{"compound": "sillenite-type Bi12GeO20", "system": "O 1s XPS peak", "method": "HSE06", "binding energy E_B (E_VBM = 0) [eV]": 526.81}
{"compound": "monoclinic Ba2VO(PO4)2", "space_group": "C2/c, monoclinic", "system": "Ba 3d5/2 XPS peak", "method": "HSE06", "binding energy E_B (E_VBM = 0) [eV]": 774.35}
{"compound": "trigonal Ba2InRuO6", "space_group": "P-3m1, trigonal", "system": "In 3d XPS peak, reference: indium, in space group 139", "method": "r2SCAN", "binding energy E_B (E_VBM = 0) [eV]": 443.04, "core-level shift [eV]": -0.86, "core-level shift in the initial-state approximation [eV]": -2.21, "screening contribution to ΔE_B [eV]": 1.35}
{"compound": "trigonal lithium niobate", "system": "O 1s XPS peak", "method": "HSE06", "binding energy E_B (E_VBM = 0) [eV]": 526.08}
{"compound": "high-pressure clinoenstatite (MgSiO3)", "space_group": "C2/c", "system": "Si 2p core level, reference: silicon, in space group 227", "method": "r2SCAN", "binding energy E_B (E_VBM = 0) [eV]": 100.05, "core-level shift [eV]": 1.26, "core-level shift in the initial-state approximation [eV]": -1.16, "screening contribution to ΔE_B [eV]": 2.42}
{"compound": "Zn2SiO4", "space_group": "I-42d", "system": "O 1s core level, reference: IrO2, in space group 136", "method": "r2SCAN", "binding energy E_B (E_VBM = 0) [eV]": 529.04, "core-level shift [eV]": -0.96, "core-level shift in the initial-state approximation [eV]": -3.31, "screening contribution to ΔE_B [eV]": 2.35}
{"compound": "cubic InGa3Sb4", "space_group": "P-43m, cubic", "system": "In 3d XPS peak, reference: indium, in space group 139", "method": "r2SCAN", "binding energy E_B (E_VBM = 0) [eV]": 444.09, "core-level shift [eV]": 0.19, "core-level shift in the initial-state approximation [eV]": -0.15, "screening contribution to ΔE_B [eV]": 0.35}
{"compound": "layered hexagonal MgMoN2", "system": "N 1s XPS peak, reference: TiN, in space group 225", "method": "r2SCAN", "binding energy E_B (E_VBM = 0) [eV]": 397.14, "core-level shift [eV]": -0.03, "core-level shift in the initial-state approximation [eV]": -0.43, "screening contribution to ΔE_B [eV]": 0.40}